Calculated properties

Calculations on CdTeAt [C2/m] with DFT-HSE06 yield a calculated monolayer energy gap of 2.21 eV.
Calculations on NbIrSe4 [Pmn2_1] with DFT-HSE06 yield a calculated monolayer energy gap of 0.61 eV.
Calculations on Sr2MgIr [R3m] with r²SCAN+rVV10 yield a calculated monolayer energy gap of 0.00 eV.
Calculations on MnGeS4 [C2/m] with DFT-HSE06 yield a calculated monolayer energy gap of 1.05 eV.
Calculations on Co2Te2BrCl [Pmm2] with DFT-HSE06 yield a calculated monolayer energy gap of 0.00 eV.
Calculations on TiNI [Pmmn] with r²SCAN+rVV10 yield a calculated monolayer energy gap of 0.16 eV and a calculated monolayer band gap with spin-orbit coupling of 0.11 eV.
Calculations on Cu2P8Se3Br2 [Pbcm] with r²SCAN+rVV10 yield a calculated monolayer energy gap of 1.63 eV and a calculated minimum direct band gap of the monolayer of 1.63 eV.
Calculations on Ba2Bi2Se5 [P-3m1] with DFT-HSE06 yield a calculated monolayer energy gap of 1.73 eV.
With DFT-HSE06, we obtain for Cs3OF [P2_1/m] (remark: The free layer's ionisation energy lies outside the usual range, so it may be wrong) a calculated monolayer energy gap of 1.21 eV.
With DFT-HSE06, we obtain for In2Te5 [C2/c] a calculated monolayer energy gap of 1.79 eV.
Calculations on FeCl3 [R-3] with r²SCAN+U+rVV10 yield a calculated monolayer energy gap of 2.17 eV and a calculated smallest vertical gap between same-spin bands of the free-standing layer of 2.39 eV.
With r²SCAN+U+rVV10, we obtain for MnHfF6 [C2/m] a calculated monolayer energy gap of 4.96 eV, a calculated smallest vertical gap between same-spin bands of the free-standing layer of 5.23 eV and a calculated monolayer band gap with spin-orbit coupling of 4.95 eV.
With DFT-HSE06, we obtain for PtS2 [P-3m1] a calculated monolayer energy gap of 2.70 eV.
With DFT-HSE06, we obtain for C22H18CoN2O10 [P-1] a calculated monolayer energy gap of 2.61 eV.
Calculations on AgScP2S6 [P-31c] with DFT-HSE06 yield a calculated monolayer energy gap of 3.07 eV.
With DFT-HSE06, we obtain for DySBr [Pmmn] (remark: 4f levels left out) a calculated monolayer energy gap of 3.92 eV.
Calculations on ZrS3 [P2_1/m] with DFT-HSE06 yield a calculated monolayer energy gap of 2.03 eV.
With r²SCAN+rVV10, we obtain for NbO2I [Pnma] a calculated monolayer energy gap of 1.16 eV, a calculated minimum direct band gap of the monolayer of 1.31 eV and a calculated monolayer band gap with spin-orbit coupling of 1.17 eV.
Calculations on GaTeCl [Pnnm] with DFT-HSE06 yield a calculated monolayer energy gap of 3.20 eV.
Calculations on IrV2S6 [P-1] with DFT-HSE06 yield a calculated monolayer energy gap of 1.56 eV.
Calculations on AgCo2F12 [P-1] with r²SCAN+U+rVV10 yield a calculated monolayer energy gap of 0.80 eV and a calculated smallest vertical gap between same-spin bands of the free-standing layer of 0.97 eV.
With DFT-HSE06, we obtain for KLiPbS2 [C2/m] a calculated monolayer energy gap of 3.02 eV.
With DFT-HSE06, we obtain for Sr2SeCl2 [R-3m] a calculated monolayer energy gap of 4.55 eV.
With DFT-HSE06, we obtain for GeSe [Pnma] a calculated monolayer energy gap of 1.92 eV.
Calculations on YPS4 [P2_1/c] with DFT-HSE06 yield a calculated monolayer energy gap of 3.38 eV.
Calculations on PuH2Br [R-3m] with DFT-HSE06 yield a calculated monolayer energy gap of 3.19 eV.
Calculations on AcHBrCl [R3m] with DFT-HSE06 yield a calculated monolayer energy gap of 5.76 eV.
With DFT-HSE06, we obtain for ThI3Cl [C2/m] a calculated monolayer energy gap of 3.59 eV.
With r²SCAN+rVV10, we obtain for FrHCl6 [C2/m] a calculated monolayer energy gap of 3.25 eV, a calculated minimum direct band gap of the monolayer of 3.27 eV and a calculated monolayer band gap with spin-orbit coupling of 3.24 eV.
Calculations on Li2CeCl6 [P-31c] with DFT-HSE06 yield a calculated monolayer energy gap of 3.35 eV.
Calculations on AuAlS2 [C2/c] with DFT-HSE06 yield a calculated monolayer energy gap of 4.08 eV.
With DFT-HSE06, we obtain for AgBr2Cl5 [P1] a calculated monolayer energy gap of 3.11 eV.